First-principles data

In0.1875Al0.75Ga0.0625As/GaAsSb (Sb content 18.75%) heterojunction grown on GaAs(001) | HSE06 with spin–orbit coupling | electron barrier from the first layer into the second -0.172 eV | hole barrier from the first layer into the second -0.679 eV | computed first layer's gap 1.84 eV | computed second layer's gap 0.989 eV